DFT results

Compound & Symmetry & Case & Functional & Result \\
\hline
Li2GeSe2Te & Imm2 & +3% (001) biaxial strain, out-of-plane dimension fixed & SevenNet-0 (machine-learned potential) & E_strain 7.407 meV atom⁻¹; average in-plane stress (tensile positive) 1.422 GPa \\
Mg3BN3 & P4/mmm & ε_biax = -1% in the (001) plane & r2SCAN meta-GGA & E_strain 2.226 meV atom⁻¹; average in-plane stress (tensile positive) -3.163 GPa \\
Bi3SbSe2Te4 & R3m & -0.75% axial strain in the [1-100] direction & rVV10 & E_strain 0.288 meV atom⁻¹; uniaxial stress (tension positive) -0.366 GPa \\
Sc2Sr3O6 & I4/mmm & ε_biax = +1.2% in the (001) plane & rigid-ion Morse (force field) & E_strain 3.846 meV atom⁻¹; average in-plane stress (tensile positive) 3.232 GPa \\